Q: What does PET-OMAD-S (machine-learned potential) give for AgH4NaPd (space group I-4m2, No. 119)?
A: The energy of formation is -0.06 eV/atom.

Task: estimate the PBEsol result for In2Te5 (space group I4/m) (remark: without LO-TO splitting).
Answer: top optical phonon 188 cm-1